Simulation summary

Formula & Space group & System & Theory & net atomic charge of Mg from Bader analysis, defect charge state +2 [e] \\
\hline
Ge$_4$SSe$_3$ & P$\bar{1}$ & interstitial Mg atom, alloy with an ordered atomic arrangement & r2SCAN+rVV10 & 1.66 \\